First-principles data

Calculations on Ru(0001) with adsorbed AlH$_{2}$F with r2SCAN+rVV10//rev-vdW-DF2 (remark: the same calculation in rev-vdW-DF2 missed its lab check) yield an adsorbate binding energy (negative = attractive) of -4.02 eV and a formation energy relative to Al(s), HF(g) and H$_{2}$(g) of -4.35 eV.

Calculations on HfCl4 adsorbed on amorphous SiO2 with 4.1 F per nm² (coverage 0.69 per nm², intact) with HSE06-D3//r2SCAN+rVV10 (remark: not checked against measurements; one small patch, and a learned potential made the glass; the surface is metastable, as it has a lower form) yield an electronic adsorption energy ΔE$_{ads}$, exothermic negative of -0.75 eV.

With vdW-DF2, we obtain for EtNH2 adsorbed on bare RuAl(110) (intact molecule, surface coverage 1.00 nm^-2) (remark: the same calculation in r2SCAN+rVV10 missed its lab check) an electronic adsorption energy ΔE$_{ads}$, exothermic negative of -0.97 eV.

Calculations on H$_{2}$ adsorbate on the clean (111) surface of copper (intact molecule, surface coverage 1.14 nm^-2) with rev-vdW-DF2 (remark: the same calculation in r2SCAN+rVV10 missed its lab check; at best metastable, as a reacted form is lower in r2SCAN+rVV10) yield an electronic adsorption energy ΔE$_{ads}$, exothermic negative of -0.04 eV.

With r2SCAN+rVV10, we obtain for TMSCl on clean InP(110) (intact molecule, surface coverage 0.68 nm^-2) (remark: this method missed its lab check) an electronic adsorption energy ΔE$_{ads}$, exothermic negative of -0.68 eV.

Calculations on Zr(NMe2)4 adsorbed on fluorinated monoclinic ZrO2(-111), with 18.0 F per nm² (coverage 0.75 per nm², intact) with r2SCAN+rVV10 (remark: not checked against measurements; the surface is metastable, as it has a lower form; a bond of the surface opens) yield an electronic adsorption energy ΔE$_{ads}$, exothermic negative of -2.75 eV.

With RPBE//rev-vdW-DF2, we obtain for SiH3OC(CH3)(CHC(CH3)(O)) adsorbed on Rh(111) (remark: the same calculation in rev-vdW-DF2 missed its lab check; a lower, chelated state may have been missed; some starts fell apart, so it may be short-lived) an adsorbate binding energy (negative = attractive) of 0.31 eV and an E$_{f}$ (vs. CH$_{4}$(g), H$_{2}$O(g), SiH$_{4}$(g), H$_{2}$(g)) of 6.51 eV.

With r2SCAN+rVV10, we obtain for SiH$_{4}$/a-Ta$_{2}$O$_{5}$ with 4.7 surface OH groups per nm² (intact molecule, surface coverage 0.79 nm^-2) (remark: not checked against measurements; one small patch, and a learned potential made the glass; the surface is metastable, as it has a lower form) an electronic adsorption energy ΔE$_{ads}$, exothermic negative of -0.38 eV.

With rev-vdW-DF2//r2SCAN+rVV10, we obtain for CF2 adsorbed on bare In0.5Ga0.5As(110) (coverage 0.69 per nm², intact) (remark: the same calculation in r2SCAN+rVV10 missed its lab check; the alloy is an ordered stand-in; a bond of the surface opens) an electronic adsorption energy ΔE$_{ads}$, exothermic negative of -1.35 eV.

Calculations on HF adspecies on the Si termination of NiSi$_{2}$(111) with rev-vdW-DF2 (remark: this method missed its lab check) yield an adsorbate binding energy (negative = attractive) of -0.19 eV.

Calculations on GaMe3 adsorbed on aminated monoclinic HfO2(001), with 3.8 bridging NH2 and 3.8 bridging OH per nm² (intact molecule, surface coverage 0.95 nm^-2) with RPBE-D3//r2SCAN+rVV10 (remark: not checked against measurements; the surface is metastable, as it has a lower form) yield an electronic adsorption energy ΔE$_{ads}$, exothermic negative of -0.87 eV.

With r2SCAN+rVV10, we obtain for tricarbonyl(1,3-cyclohexadiene)ruthenium adsorbed on bare RuO2(110) (intact molecule, surface coverage 0.85 nm^-2) (remark: this method missed its lab check; partly dissociated, with a bond stretched by over 18%; the slab's magnetism is unchecked; the slab's magnetism is probably much exaggerated) an electronic adsorption energy ΔE$_{ads}$, exothermic negative of -2.24 eV.